Calculated properties

- InGaO₃ II: HSE06 computed electronic band gap 3.34 eV [experimental value: InGaO3 (β-Ga2O3 type, C2/m): band gap = 3.3 eV (approximate)]
- Fe2Co3Al [P-3m1]: r2SCAN magnetization M 1.67 μB/atom
- hexagonal magnesium boron nitride, Al interstitial: a hydrogen-like model (on r²SCAN's band mass) (remark: a hydrogen-like estimate) E_C − E_D 0.07 eV
- BaCu₂GeS₄ [P3₁21, trigonal], (10-13) face: r²SCAN+rVV10 (remark: may be polar) surface energy γ 0.74 J/m^2